tetragonal LuB2C2 (space group P4/mbm, no. 127); PBEsol; mean density of states in a window of roughly ±0.4 eV centred on EF: 0.152 states/eV per atom; GH: 131.0 GPa; Young's modulus (Voigt–Reuss–Hill average): 321.0 GPa; elastic stiffness constant C11: 559.6 GPa; elastic stiffness constant C12: 247.6 GPa; elastic stiffness constant C13: 32.48 GPa